Computed values

r²SCAN predicts that the Si vacancy at the Si core of the basal 30° Shockley partial in SiC (P63mc) (4H polytype, Burgers vector 1/3⟨1-100⟩, line along ⟨11-20⟩, glide plane (0001), core structure: glide set, with its core atoms paired along the line, one defect per 12.3 Å of line) (remark: this method missed its lab check in Si; a neighbour fills the vacancy at the core or in the bulk) has a defect–dislocation interaction energy at defect charge q = +1, with attraction counted as positive of 2.25 eV, a defect–dislocation interaction energy at defect charge q = +2, with attraction counted as positive of 2.04 eV, a defect–dislocation interaction energy at defect charge q = 0, with attraction counted as positive of 2.88 eV, a defect–dislocation interaction energy at defect charge q = -1, with attraction counted as positive of 2.68 eV and a defect–dislocation interaction energy at defect charge q = -2, with attraction counted as positive of 2.70 eV.
r²SCAN gives Te on As's site at the Ga core of the 30° Shockley partial in GaAs (F-43m) (Burgers vector 1/6⟨112⟩, line along ⟨110⟩, glide plane (111), core structure: glide set, with its core atoms paired along the line, one defect per 16.0 Å of line) (remark: this method missed its lab check in Si; includes the potential of a charged line, which depends on the cell) an Eb to the dislocation (Eb > 0 attractive), EF − E_VBM = 0.18 eV of 0.43 eV and an Eb to the dislocation (Eb > 0 attractive), EF − E_VBM = 0.88 eV of 0.43 eV.
r²SCAN on PBEsol geometries predicts that interstitial H at the 1/2⟨111⟩ edge dislocation in Nb (Im-3m) (Burgers vector 1/2⟨111⟩, line along ⟨112⟩, glide plane (110), one defect per 8.0 Å of line) (remark: this method missed its lab check in other metals) has a dislocation binding energy Eb (Eb > 0 means attraction) of 0.16 eV.
HSE06 on r²SCAN geometries predicts that Si on Al's site at the threading edge (a-type) dislocation in AlN (P63mc) (Burgers vector 1/3⟨11-20⟩, line along [0001], glide plane (1-100), core structure: 4 ring, one defect per 10.0 Å of line) (remark: the same calculation in r2SCAN missed its lab check in Si; the clean core has a lower form, which was corrected for) has an Eb to the dislocation (Eb > 0 attractive), EF − E_VBM = 0.5 eV of 0.84 eV and an Eb to the dislocation (Eb > 0 attractive), EF − E_VBM = 3.72 eV of 1.32 eV.
HSE06 on r²SCAN geometries predicts that As replacing Si at the 90° Lomer dislocation in cubic Si (Fd-3m) (Burgers vector 1/2⟨110⟩, line along ⟨110⟩, glide plane (001), core structure: 5/7 ring, one defect per 15.4 Å of line) (remark: the same calculation in r2SCAN missed its lab check; the crystal between the cell's cores is strongly sheared) has an Eb to the dislocation (Eb > 0 attractive), EF − E_VBM = 0.23 eV of 0.33 eV and an Eb to the dislocation (Eb > 0 attractive), EF − E_VBM = 0.93 eV of 0.33 eV.
r²SCAN on PBEsol geometries gives Ir on Cu's site at the 1/2⟨110⟩ 60° dislocation in Cu (Fm-3m) (Burgers vector 1/2⟨110⟩, line along ⟨110⟩, glide plane (111), one defect per 7.6 Å of line) (remark: this method missed its lab check) a dislocation binding energy Eb (Eb > 0 means attraction) of 0.07 eV.
dielectric-dependent r²SCAN hybrid on r²SCAN geometries gives lithium interstitial at the 90° Shockley partial in cubic Ge (Fd-3m) (Burgers vector 1/6⟨112⟩, line along ⟨110⟩, glide plane (111), core structure: glide set, with the double-period reconstruction, one defect per 16.1 Å of line) (remark: the same calculation in r2SCAN missed its lab check in Si; an electronic state is unsure) a defect–dislocation interaction energy at defect charge q = +1, with attraction counted as positive of 0.28 eV.
r²SCAN on PBEsol geometries gives Hf_Ru at the prismatic ⟨a⟩ edge dislocation in hexagonal Ru (P63/mmc) (slip vector 1/3⟨11-20⟩, slip plane (1-100), dislocation line parallel to [0001], linear defect density 1 per 8.5 Å) (remark: this method missed its lab check in other metals) a dislocation binding energy Eb (Eb > 0 means attraction) of 2.16 eV.
r²SCAN on PBEsol geometries gives substitutional Hf on the Ir site at the 1/2⟨110⟩ 60° dislocation in cubic Ir (Fm-3m) (b = 1/2⟨110⟩, line direction ⟨110⟩, slip plane (111), defect spacing of 8.1 Å along the line) (remark: this method missed its lab check in other metals) a dislocation binding energy Eb (Eb > 0 means attraction) of 0.99 eV.
r²SCAN on PBEsol geometries predicts that Os_W at the 1/2⟨111⟩ screw dislocation in cubic W (Im-3m) (1/2⟨111⟩ dislocation, line along ⟨111⟩, one defect every 8.2 Å along the dislocation) (remark: this method missed its lab check) has a dislocation binding energy Eb (Eb > 0 means attraction) of 0.63 eV.
HSE06 on r²SCAN geometries gives interstitial Ni at the threading mixed (a+c) dislocation in hexagonal gallium nitride (GaN) (P63mc) (b = 1/3⟨11-23⟩, line direction [0001], slip plane (1-100), lowest-energy core found, one defect every 10.4 Å along the line) (remark: the same calculation in r2SCAN missed its lab check in Si; the core shifts or is rebuilt, so it depends on the defects' spacing; may not be converged with the cell's size; the clean core glided as it trapped holes) an Eb to the dislocation (Eb > 0 attractive), EF − E_VBM = 1 eV of 3.86 eV and an Eb to the dislocation (Eb > 0 attractive), EF − E_VBM = 2.79 eV of 5.03 eV.
r²SCAN on PBEsol geometries gives 1/2⟨111⟩ edge dislocation with an O interstitial in cubic Mo (Im-3m) (b = 1/2⟨111⟩, line direction ⟨112⟩, slip plane (110), defect spacing of 7.7 Å along the line) (remark: this method missed its lab check in other metals) a dislocation binding energy Eb (Eb > 0 means attraction) of 2.23 eV.
dielectric-dependent r²SCAN hybrid on r²SCAN geometries gives B on In's site at the P core of the Lomer edge dislocation in InP (F-43m) (Burgers vector 1/2⟨110⟩, line along ⟨110⟩, glide plane (001), core structure: 5/7 ring, one defect per 16.7 Å of line) (remark: the same calculation in r2SCAN missed its lab check in Si; the crystal between the cell's cores is strongly sheared) a defect–dislocation interaction energy at defect charge q = 0, with attraction counted as positive of 1.52 eV.
r²SCAN on PBEsol geometries predicts that Ta-site Sn impurity at the edge dislocation (b = 1/2⟨111⟩) in cubic Ta (Im-3m) (b = 1/2⟨111⟩, line direction ⟨112⟩, slip plane (110), defect spacing of 8.0 Å along the line) (remark: this method missed its lab check) has a dislocation binding energy Eb (Eb > 0 means attraction) of 0.10 eV.
RPBE predicts that interstitial H at the 1/2⟨110⟩ edge dislocation in Ni (Fm-3m) (Burgers vector 1/2⟨110⟩, line along ⟨112⟩, glide plane (111), one defect per 8.7 Å of line) (remark: the same calculation in r2SCAN missed its lab check; may be wrong, to judge by measurements) has a dislocation binding energy Eb (Eb > 0 means attraction) of 0.13 eV.
r²SCAN on PBEsol geometries predicts that Sc on Rh's site at the 1/2⟨110⟩ edge dislocation in Rh (Fm-3m) (Burgers vector 1/2⟨110⟩, line along ⟨112⟩, glide plane (111), one defect per 9.3 Å of line) (remark: this method missed its lab check in other metals) has a dislocation binding energy Eb (Eb > 0 means attraction) of 0.65 eV.